DFT results

Q: What does DFT-PBEsol give for BaSnN2 (I-42d)?
A: The direction-averaged hole mass mh (harmonic mean) is 1.234 m0.

Task: estimate the DFT-PBEsol result for V4MoWMnFe (Pm) (2 + 2 superlattice).
Answer: net magnetization 0.00 μ_B/atom

Q: What does revTPSS give for Cu2C2N2SeS (Pc) (2 + 2 superlattice)?
A: The direction-averaged hole mass mh (harmonic mean) is 0.662 m0.

Task: estimate the MS-B86bl result for CrTi₂HfC₂N₂ (Cm, #8) (4 + 4 superlattice).
Answer: net magnetization 0.27 μ_B/atom